{"formula": "Hf3C2N", "sg": "P-3m1", "xc": "r²SCAN", "temperature coefficient of resistance (TCR) at 300 K [% per K]": 0.48, "ρ(77 K) [μΩ-cm]": 0.92, "electrical resistivity ρ at 300 K of a 8 nm wire oriented along the most favourable of the three axes [μΩ-cm]": 26, "current-weighted carrier mean free path ℓ (300 K) [nm]": 16, "transport relaxation time τtr (Drude model, 300 K) [fs]": 16, "Wiedemann–Franz estimate of κe at T = 300 K [W/mK]": 72}